crystal, symmetry, system, lab value, method, result
BiMn2SbO6, "Cm, No. 8", -, -, DFT (PBE), density of states N(E) averaged over approximately E_F ± 0.2 eV 0.140 states/eV per atom; spin polarisation near the Fermi level 100 %; maximum site-projected spin moment 3.707 μ_B
Co5Al2Cu, P3m1, -, -, DFT-LDA, density of states N(E) averaged over approximately E_F ± 0.2 eV 0.881 states/eV per atom; spin polarisation near the Fermi level -27.16 %; maximum site-projected spin moment 1.518 μ_B
PbGe (lead germanide), "P63mc, No. 186", "+1.5% biaxial strain in the (11-20) plane, other dimensions held", -, DFT-LDA, density of states N(E) averaged over approximately E_F ± 0.2 eV 0.117 states/eV per atom; energy difference ΔE with respect to the unstrained lattice 4.689 meV atom⁻¹; average in-plane stress (tensile positive) 1.626 GPa
intermetallic FePt, "R-3m, No. 166", -, "FePt (chemically ordered): ordered moment = 2.8 μB (for Fe, neutron diffraction)", DFT (PBE), density of states N(E) averaged over approximately E_F ± 0.2 eV 0.741 states/eV per atom; mean Fermi speed 4.511 10⁵ m/s; spin polarisation near the Fermi level -50.14 %; maximum site-projected spin moment 2.830 μ_B
intermetallic HfLu, "P-6m2, No. 187", -, -, DFT (PBE), density of states N(E) averaged over approximately E_F ± 0.2 eV 1.262 states/eV per atom; mean Fermi speed 2.755 10⁵ m/s
ordered W0.5Mo0.5N, "Imm2, No. 44", +2% uniaxial strain along [100], -, DFT (PBE), density of states N(E) averaged over approximately E_F ± 0.2 eV 0.545 states/eV per atom; mean Fermi speed 5.618 10⁵ m/s; energy difference ΔE with respect to the unstrained lattice 6.390 meV atom⁻¹; uniaxial tensile stress (negative in compression) 9.899 GPa
intermetallic FeCo2Ni, "P4/mmm, No. 123", +2% uniaxial strain along [100], -, RPBE, density of states N(E) averaged over approximately E_F ± 0.2 eV 0.864 states/eV per atom; spin polarisation near the Fermi level -58.09 %; maximum site-projected spin moment 2.541 μ_B
TiGe2TaO6, Fm-3m, at 16 GPa, -, DFT (PBEsol), density of states N(E) averaged over approximately E_F ± 0.2 eV 0.397 states/eV per atom
SiCu3, Pm-3m, -, -, DFT (PBE), density of states N(E) averaged over approximately E_F ± 0.2 eV 0.301 states/eV per atom
NbWS2Te2, P3m1, +0.5% uniaxial strain along [1-100], -, PBE+D3(BJ), density of states N(E) averaged over approximately E_F ± 0.2 eV 0.639 states/eV per atom; energy difference ΔE with respect to the unstrained lattice 0.231 meV atom⁻¹; uniaxial tensile stress (negative in compression) 0.715 GPa
RuCo3Ge2Si2, Cm, -3% biaxial strain in the (001) plane, -, optB86b-vdW, density of states N(E) averaged over approximately E_F ± 0.2 eV 0.570 states/eV per atom
Se, Pm-3m, -, -, LAK, density of states N(E) averaged over approximately E_F ± 0.2 eV 0.449 states/eV per atom; mean Fermi speed 16.83 10⁵ m/s